Simulation summary

AlFeLa2O6 (I4/m) by r²SCAN (remark: not the ground state) → cell volume per atom 12 A^3/atom
LaPbPd (P-62m), (10-10) facet, 13.4 Å film by HSE06 (remark: doubtful: it includes the strain energy of another functional's geometry) → specific surface energy 1.0 J/m2